With MS1, we obtain for ordered Ba0.5Sr0.5AgSbSe3 (Pm) a formation enthalpy of -0.8 eV atom⁻¹. With DFT-PBEsol, we obtain for Al2AuSc3 (P4/mmm) a volume of 19 A^3/atom. Calculations on Al2GaN3 (I-4m2) with SevenNet-l3i5 (machine-learned potential) yield a volume of 11 A^3/atom. Calculations on a H dopant on an O site (site 1 of 3) in silicon(IV) oxide (SiO2) (Ama2) (sublattice concentration 1/32) with hybrid DFT (HSE06) yield an a-axis lattice constant of 8.388 Å, a length of lattice vector b of 8.918 Å, a length of lattice vector c of 5.032 Å, an average distance from the impurity site to the 2 nearest atoms of 1.739 Å and a relative change in mean atomic volume of 1.004 %.